Simulation summary

Calculations on the reaction SnCl2(g) + H* → SnHCl2* (insertion in a surface bond) at a surface Si atom on 2×1-reconstructed silicon (001) surface passivated with hydrogen (periodic cell with a 2.36 nm² cross section) with r2SCAN+rVV10 yield a saddle-point distance R(Sn···Si) of the bond formed in the reaction of 2.64 Å, a saddle-point distance R(Sn···H) of the bond formed in the reaction of 1.89 Å, a TS bond length of the scissile Si-H bond of 2.03 Å and a lower bound on the imaginary frequency of the transition state of 315 cm⁻¹.